Calculated properties

| Crystal | Space group | Theory | ΔH_mix relative to Zr2CuSe4 (Fd-3m) and Zr2AuSe4 (Fd-3m) [meV per atom] |
|---|---|---|---|
| AuCuSe8Zr4 | F-43m, no. 216 | GGA-PBEsol | 4.891 |